Calculated properties

A substitutional Cl impurity at the C site neighboring the H interstitial in 4H-silicon carbide (4H polytype, charge +2, Cs symmetry, local vibrational mode: the highest of 3, mainly a stretch of Si-H) was studied in HSE06 at r2SCAN's lattice (remark: the structure may be metastable in r2SCAN), where its mode frequency (harmonic) equals 2320 1/cm. The C interstitial neighboring the C interstitial in silicon (charge -1, C2h symmetry, local vibrational mode: the 2nd highest of 5, shared by the defect's C and C) was studied in RPBE at r2SCAN's lattice, where its ω_harm (64-site cell, 1 k-point) equals 1062 1/cm. The H interstitial neighboring a native O interstitial in IGZO in P2/m (Ga and Zn ordered in rows, charge -1, C1 but nearly Cs symmetry, local vibrational mode: the 3rd highest of 4 found about its light atoms) was studied in PBEsol at r2SCAN's lattice (remark: its lab check passed, but had no case like this; the defect has a further local mode, which wasn't calculated), where its mode frequency (harmonic) equals 783 1/cm. Interstitial N in β-Si3N4 in P63/m (charge +2, Cs symmetry, local vibrational mode: the only one, mainly a stretch of N-N) was studied in PBEsol at r2SCAN's lattice, where its mode frequency (harmonic) equals 1877 1/cm. Within DFT-PBEsol, the band of the O-H stretch of OH bonded to two Al (the higher in wavenumber of 2 such; 2 modes per cell) at the reacting site before the step O-H* + MoOCl4 → O-MoOCl3* + HCl on OH-terminated α-Al2O3(0001) with 15.3 bridging OH nm⁻² (A_cell = 1.4 nm²) (remark: such values missed their lab check in r2SCAN+rVV10) is found to have an intensity-weighted band centre (harmonic) of 3757 1/cm. Within DFT-PBEsol, the band of the skeletal bend at CH bonded to two C and Hf (mixed with the skeletal bend at Hf bonded to five C, two N and O; bend of CH bonded to two C and Hf; the higher in wavenumber of 2 such; 2 modes per cell) at the reacting site before the step O-Hf(C5H5)(NMe2)2* → O-HfH(C5H5)(NMe2)* + MeN=CH2 (earlier: HfCp(NMe2)3 binds at O-H and loses NMe2 as HNMe2) on low-cristobalite SiO2(101) (single-silanol coverage: 4.9 nm⁻²) (A_cell = 1.6 nm²) (remark: such values missed their lab check in r2SCAN+rVV10) is found to have an intensity-weighted band centre (harmonic) of 831 1/cm. A substitutional Si impurity at the N site in gallium(III) nitride (charge 0, Cs but nearly C3v symmetry, local vibrational mode: the 3rd highest of 3, in a phonon gap) was studied in RPBE at r2SCAN's lattice (remark: its lab check passed, but had no case like this), where its mode frequency (harmonic) equals 405 1/cm. Within r2SCAN+rVV10, the band of the Hf-Cl stretch of Cl bonded to Hf (2 modes per cell) at the reacting site after the step HfCl4 → HfCl3* + Cl* on clean germanium (100) surface with p(2×2) dimer buckling (A_cell = 1.3 nm²) (remark: the product may have lower forms) is found to have an intensity-weighted band centre (harmonic) of 384 1/cm. Within ωB97X-D3(BJ), gaseous CaI2⁻ (doublet, anion of: calcium diiodide) is found to have a harmonic vibrational wavenumber (mode 1 of 3, in increasing order) of 40 1/cm, a harmonic vibrational wavenumber (mode 2 of 3, in increasing order) of 180 1/cm and a harmonic vibrational wavenumber (mode 3 of 3, in increasing order) of 251 1/cm. Within ωB97X-D3(BJ), gaseous GeOBr (name: bromooxogermanium) is found to have a harmonic vibrational wavenumber (mode 1 of 3, in increasing order) of 140 1/cm, a harmonic vibrational wavenumber (mode 2 of 3, in increasing order) of 291 1/cm and a harmonic vibrational wavenumber (mode 3 of 3, in increasing order) of 865 1/cm. A substitutional N impurity at the O site neighboring a substitutional Sn impurity at the Hf site in monoclinic hafnium dioxide in P2_1/c (charge +4, at a 3-fold site of O, C1 symmetry, local vibrational mode: the highest of 2) was studied in PBEsol at r2SCAN's lattice (remark: its lab check passed, but had no case like this), where its mode frequency (harmonic) equals 1070 1/cm.